Computed values

the gas-phase dissociative electron attachment e⁻ + AsOBr2 → AsBr2 + O⁻ | PBE0-D3(BJ)//ωB97X-D3(BJ) (remark: not checked against measurements) | thermodynamic threshold energy at 0 K: 1.93 eV
gas-phase dissociative electron attachment e⁻ + iPr-fmd → (CH3)2CHNCHN⁻ + iPr, parent molecule: the neutral radical of the N,N'-diisopropylformamidinato ligand | PBE0-D3(BJ)//ωB97X-D3(BJ) (remark: not checked against measurements) | thermodynamic threshold energy at 0 K: 1.31 eV